Computed values

low-cristobalite SiO2(101) carrying 4.9 non-geminal silanols per nm², with 2.5 HCl per nm² added, one impact of a neutral 50 eV Ar atom, incident along the normal, on a line that passes 1.64 Å from O 0.3 Å below the top and 1.97 Å from H at the top, slab at 0 K, depths below the host's highest atom, negative above it
functional: r2SCAN molecular dynamics
remark: one trajectory, not a mean
instantaneous slab kinetic energy (t = 26.1 fs): 1.22 eV
instantaneous slab kinetic energy (t = 30.5 fs): 2.94 eV
instantaneous slab kinetic energy (t = 40.1 fs): 12.88 eV
instantaneous slab kinetic energy (t = 49.9 fs): 20.92 eV
instantaneous slab kinetic energy (t = 106.9 fs): 15.73 eV
instantaneous slab kinetic energy (t = 285.9 fs): 11.11 eV

Si(100)-(2×1):Cl with one Cl per dimer Si atom, one impact of a neutral 25 eV He atom, 0° incidence (along the normal), aimed 0.1 Å from the top Si atom, passing an Cl 1.9 Å above the top at 0.75 Å and an Si at the top at 0.10 Å, slab temperature 0 K, depths from the uppermost host atom, positive into the slab
functional: r2SCAN molecular dynamics
remark: one trajectory, not a mean
instantaneous slab kinetic energy (t = 61.6 fs): 6.92 eV
instantaneous slab kinetic energy (t = 103.4 fs): 3.89 eV
instantaneous slab kinetic energy (t = 523.4 fs): 2.99 eV

copper (111) after deposition of 9.1 Cl per nm² onto the bare surface, one impact of a neutral 15 eV Ar atom, normal impact, in-plane distance from the aim point 0.84 Å for Cl (height 1.6 Å) and 0.17 Å for Cu (depth 0.4 Å), sample at 0 K, depths referenced to the topmost host atom, negative outward
functional: r2SCAN molecular dynamics
remark: the total energy wasn't well conserved; one trajectory, not a mean
instantaneous slab kinetic energy (t = 1.3 fs): 0.00 eV
instantaneous slab kinetic energy (t = 8.9 fs): 0.00 eV
instantaneous slab kinetic energy (t = 16.6 fs): 0.02 eV
instantaneous slab kinetic energy (t = 24.9 fs): 0.65 eV
instantaneous slab kinetic energy (t = 31.1 fs): 3.00 eV
instantaneous slab kinetic energy (t = 38.7 fs): 5.86 eV

adsorbate-free Ru(0001), one impact of a neutral 25 eV Ar atom, 0° off-normal, 0 K slab, initial line of flight 0.77 Å from Ru in the top layer and 1.30 Å from Ru at z = 2.0 Å, depth z positive into the slab from the outermost host atom
functional: r2SCAN molecular dynamics
remark: one trajectory, not a mean
instantaneous slab kinetic energy (t = 1.2 fs): 0.00 eV
instantaneous slab kinetic energy (t = 7.1 fs): 0.00 eV
instantaneous slab kinetic energy (t = 13 fs): 0.00 eV
instantaneous slab kinetic energy (t = 19 fs): 0.01 eV
instantaneous slab kinetic energy (t = 25.5 fs): 0.46 eV
instantaneous slab kinetic energy (t = 28.6 fs): 2.57 eV

restructured clean monoclinic HfO2(001) slab, one impact of a neutral 25 eV Ar atom, incident normal to the surface, aimed at a point 0.1 Å from the highest Hf atom, on a line 1.72 Å from O at the top and 0.10 Å from Hf 0.9 Å under the top, slab at 0 K, depths below the host's highest atom, with negative values above it
functional: r2SCAN molecular dynamics
remark: one trajectory, not a mean
instantaneous slab kinetic energy (t = 39.9 fs): 11.07 eV
instantaneous slab kinetic energy (t = 48.6 fs): 9.22 eV
instantaneous slab kinetic energy (t = 57.1 fs): 7.04 eV
instantaneous slab kinetic energy (t = 65.6 fs): 5.80 eV
instantaneous slab kinetic energy (t = 107.8 fs): 5.22 eV
instantaneous slab kinetic energy (t = 275.8 fs): 6.52 eV

adsorbate-free W(100), one impact of a neutral 8 eV He atom, incidence along the surface normal, impact parameters of 1.29 Å and 1.64 Å with respect to two first-layer W atoms, surface temperature 0 K, depth counted downward from the top host atom
functional: r2SCAN molecular dynamics
remark: one trajectory, not a mean
instantaneous slab kinetic energy (t = 92.9 fs): 0.17 eV

(2×1)-O phase on Mo(110), with half a monolayer of O in threefold hollow sites, one impact of a neutral 50 eV Ar atom, incident at 55° from the normal, on a line that passes 1.28 Å from O 1.1 Å above the top and 1.56 Å from Mo at the top, slab at 0 K, depths below the host's highest atom, negative above it
functional: r2SCAN molecular dynamics
remark: one trajectory, not a mean
instantaneous slab kinetic energy (t = 145.4 fs): 9.58 eV
instantaneous slab kinetic energy (t = 350.6 fs): 6.76 eV

uncovered MgO(100) substrate, one impact of a neutral 35 eV Ar atom, incident along the normal, aimed at a point 0.1 Å from the middle of the widest gap between the top atoms, on a line that passes 1.40 Å from O at the top and 1.45 Å from Mg at the top, slab at 0 K, depths below the host's highest atom, negative above it
functional: r2SCAN molecular dynamics
remark: the total energy wasn't well conserved; one trajectory, not a mean
instantaneous slab kinetic energy (t = 1 fs): 0.00 eV
instantaneous slab kinetic energy (t = 6 fs): 0.00 eV
instantaneous slab kinetic energy (t = 11 fs): 0.00 eV
instantaneous slab kinetic energy (t = 16 fs): 0.03 eV
instantaneous slab kinetic energy (t = 21.4 fs): 0.78 eV
instantaneous slab kinetic energy (t = 25.1 fs): 3.86 eV

a-Si3N4 with F and NH after structural rearrangement, one impact of a neutral 25 eV Cl atom, incident at 0° to the surface normal, trajectory 1.77 Å from H (height 0.7 Å above the top) and 1.30 Å from a top-level N, 0 K slab, depth zero at the host's highest atom and increasing inward
functional: r2SCAN molecular dynamics
remark: one trajectory, not a mean; a learned potential made the glass
instantaneous slab kinetic energy (t = 46.8 fs): 11.06 eV
instantaneous slab kinetic energy (t = 96.7 fs): 7.59 eV
instantaneous slab kinetic energy (t = 170 fs): 9.67 eV
instantaneous slab kinetic energy (t = 250.4 fs): 8.32 eV
instantaneous slab kinetic energy (t = 331.2 fs): 8.90 eV